We ran r²SCAN on cubic SrCaPtAu (110) (space group No. 216) (7.6 Å film) (remark: doubtful) and found that its density of states within about 0.2 eV of the Fermi level is 0.389 states/eV per atom. When monoclinic Ag4TeSe2S3 (space group No. 12) is calculated with LAK (remark: doubtful: the cell and its end members may not have kept one structure), the energy of mixing from Ag4TeSe5 and Ag4TeS5 in the I4/m structure is 9.427 meV/atom. We ran HSE06 on orthorhombic Rh3Ni (110) (space group No. 47) (4.3 Å film) (remark: doubtful) and found that its magnetic moment is 1.25 μB/atom. When the (11-20) surface of CdCN2 (space group R-3m) (15.9 Å film) is calculated with sX-LDA (remark: doubtful: it includes the strain energy of another functional's geometry), the surface energy is 0.65 J/m2. When tetragonal ordered WGe0.2Si1.8 (space group No. 107) is calculated with optB88-vdW, the density of states within about 0.4 eV of the Fermi level is 0.146 states/eV per atom. We ran PBEsol on the (001) surface of LaIrIn4 (space group Pmma) (22.3 Å film) and found that its surface energy is 0.95 J/m2. When a (110) slab of Ti4IrCu (about 8 Å thick) is calculated with HSE06, the density of states within about 0.2 eV of the Fermi level is 0.543 states/eV per atom. When tetragonal CaAgCuSi2 (space group No. 119) is calculated with r²SCAN, the lattice constant a is 4.146 Å, the lattice constant c is 10.23 Å, the density is 5.057 g/cm³, the mean distance to the nearest neighbour is 2.556 Å and the shortest distance between two atoms is 2.313 Å. When a Zr dopant on a Ta site (ZrTa) (site 1 of 3) in tetragonal ordered Ta0.875Nb0.125 (space group No. 139) (14.3% Zr) is calculated with HSE06, the density of states within about 0.4 eV of the Fermi level is 1.156 states/eV per atom. We ran revTPSS on Au substituting for Pt in Rb3PtH5 (space group P4/mbm) (1 in 4) (remark: doubtful: it includes the strain energy of another functional's geometry) and found that its substitution energy is 2.24 eV. We ran r²SCAN on rhombohedral Ru3PtGa4 (10-10) (space group No. 166) (6.1 Å film) and found that its surface energy is 2.10 J/m2. We ran DSH on Na substituting for Ca (site 3 of 3) in breyite (CaSiO3) (space group P-1) (1 in 6) and found that its theoretical widest gap near the Fermi level is 4.437 eV, its theoretical gap between filled and empty levels is 4.153 eV, its net spin moment of the cell is 1 μB and its largest spin moment on one atom is 0.597 μB. We ran r²SCAN on monoclinic Ca2Mg3Au2Ga (space group No. 8) and found that its density of states within about 0.2 eV of the Fermi level is 0.465 states/eV per atom. When a neutral Mo antisite on the Ru site (MoRu) (8-fold site) in rhombohedral Mo2Ru4CuAl (space group No. 166) (32-atom cell, from the pure elements) is calculated with r2SCAN+SOC (remark: doubtful: it includes the strain energy of another functional's geometry), the formation energy is 0.79 eV. When tetragonal Sc3Ir2Zn (110) (space group No. 123) (9.0 Å film) is calculated with r2SCAN+SOC (remark: doubtful), the density of states within about 0.2 eV of the Fermi level is 0.651 states/eV per atom. We ran PBEsol on an In dopant on an Al site (InAl) in tetragonal HfRh4Zn2Al (space group No. 123) (1 in 4) and found that its density of states within about 0.4 eV of the Fermi level is 0.248 states/eV per atom. When orthorhombic ScNb2B4 (space group No. 71) is calculated with PBEsol, the bulk modulus is 249 GPa. We ran PBEsol on monoclinic KRb2Ag3O6 (space group No. 10) and found that its shear modulus (Hill average) is 21.90 GPa, its Young's modulus (Hill average) is 57.16 GPa, its highest zone-centre vibration of the computed cell is 571.4 cm⁻¹, its energy of mixing from RbAgO2 and KAgO2 in the Pmmm structure is 1.961 meV/atom, its Poisson's ratio (Hill average) is 0.305 and its longitudinal speed of sound in a polycrystal is 3.856 km/s. When NiAs-type MgTe (space group P63/mmc) is calculated with revM11, the theoretical widest gap near the Fermi level is 6.188 eV and the theoretical gap between filled and empty levels is 6.188 eV. When MgTe (phase not stated) is measured, the band gap is 3.49 eV. We ran HSE06 on a Mo dopant on a Ni site (MoNi) in hexagonal BaNiO3 (space group No. 186) (1 in 6) and found that its theoretical widest gap near the Fermi level is 2.785 eV, its theoretical gap between filled and empty levels is 2.785 eV, its net spin moment of the cell is 2 μB and its largest spin moment on one atom is 1.635 μB. When triclinic SeS7 (space group No. 1) is calculated with TASK, the theoretical band gap is 2.12 eV. We ran rVV10 on a Cl dopant on an I site (ClI) in rhombohedral PbBrI (space group No. 166) (1 in 8) and found that its theoretical widest gap near the Fermi level is 1.971 eV and its theoretical gap between filled and empty levels is 1.971 eV. When a neutral Y vacancy (VY) in tetragonal LaYAgZn (space group No. 99) (32-atom cell) is calculated with HSE06, the density of states within about 0.4 eV of the Fermi level is 0.702 states/eV per atom. We ran HSE06 on a neutral Cr-on-Ir antisite in CrIrAl2 (space group Fm-3m) (32-atom cell) and found that its density of states within about 0.4 eV of the Fermi level is 0.159 states/eV per atom, its spin polarisation near the Fermi level is -2.20 %, its net spin moment of the cell is 26.3 μB and its largest spin moment on one atom is 3.397 μB. When a (100) slab of Au5Cu (about 10 Å thick, with Zn for the outermost Au) is calculated with PBEsol, the theoretical band gap is 0.00 eV. When a neutral S antisite on the In site (SIn) (site 8 of 8) in monoclinic In8Te3Se3S2 (space group No. 6) (32-atom cell) is calculated with r²SCAN, the net spin moment of the cell is 1 μB and the largest spin moment on one atom is 0.429 μB. We ran DSH on a substitutional Cd dopant (CdS) (site 1 of 2) in trigonal S (space group No. 154) (11.1% Cd) and found that its theoretical widest gap near the Fermi level is 2.231 eV and its theoretical gap between filled and empty levels is 2.231 eV. Measurements on undoped S (Fddd) find a band gap of 2.5 eV. When tetragonal NbPt2 (110) (space group No. 139) (11.9 Å film) is calculated with HISS, the density of states within about 0.2 eV of the Fermi level is 0.391 states/eV per atom. When a P dopant on a Se site (PSe) (3-fold site) in monoclinic LaCuSe2 (space group No. 14) (1 in 16) is calculated with HSE06 (remark: doubtful: it includes the strain energy of another functional's geometry), the substitution energy is 2.04 eV. When orthorhombic YPtGa4 (110) (space group No. 63) (12.2 Å film) is calculated with r²SCAN, the density of states within about 0.2 eV of the Fermi level is 0.376 states/eV per atom. We ran HSE06 on a neutral Fe vacancy (next to 1 Co and 11 Ni) in Fe3CoNi8 (space group Cmmm) (24-atom cell, from the pure elements) (remark: doubtful: it includes the strain energy of another functional's geometry) and found that its formation energy is 2.58 eV. We ran r²SCAN on tetragonal IrCo2Al (110) (space group No. 123) (9.2 Å film) and found that its work function is 4.63 eV.